DFT results

amorphous HfO2 with 6.7 OH per nm², reaction O-H* + Hf(NMe2)4 → O-Hf(NMe2)3* + HNMe2 (Hf(NMe2)4 = tetrakis(dimethylamido)hafnium) at a full inhibitor layer of trimethoxy(phenyl)silane (bound by SiPh(OMe)3 + H* → SiC8H11O2* + CH4O; 2.5 per nm²), less one molecule per cell,, 1.19 nm² cell; rev-vdW-DF2//r2SCAN+rVV10 (remark: not checked against measurements; a surface atom is drawn up, over an unknown barrier; one patch of a glass that a learned potential made; the reference layer relaxed to a lower form); reaction energy (from the separated reactants to the adsorbed products) -0.69 eV; reaction energy (from the separated reactants to the separated products) -0.59 eV
(OH + H)/GaAs(110) (one Ga-OH bond per top Ga, one As-H bond per top As), C atom (in C3H9Si; bonded to 3 H and Si; one of 3 alike) of the adsorbed product of the step O-H* + SiMe3(NMe2) → O-SiMe3* + HNMe2, adsorbed at an areal density of 0.74/nm²; HSE06 ΔSCF on r2SCAN+rVV10 geometries (remark: its lab check passed, but had no case like this; the surface is metastable, as it has a lower form; the product may have lower forms); core-level C 1s binding energy (from the vacuum level of the adsorbate-free surface, calibrated to one measured line) 288.63 eV